With optB88-vdW, we obtain for a (10-10)-oriented surface of PdTiGe [P-62m, #189] (18.9 Å film) (remark: doubtful: it includes the strain energy of another functional's geometry) a specific surface energy of 1.63 J/m^2.

With GGA-PBEsol, we obtain for Ag3Cl2Br [Immm, #71] a calculated largest energy gap near the Fermi level of 0.617 eV and a calculated energy of the lowest unoccupied state relative to the highest occupied state of 0.617 eV.

Calculations on a substitutional lead impurity at the aluminum site (Pb_{Al}) in C15 Al2Ca (1 in 16) with GGA-PBEsol yield a density of states within about 0.4 eV of the Fermi energy of 0.490 states/eV per atom.

Calculations on a sheet of Hf3S5Te [R3, #146] (2 layers) with PBE+D3(BJ) yield a calculated minimum direct energy gap of 1.270 eV.